Computed values

SiHCl(a) → SiCl(a) + H(a) on the Ru(0001) facet by rev-vdW-DF2 (remark: this method missed its lab check) → E_a from the adsorbed reactant 0.01 eV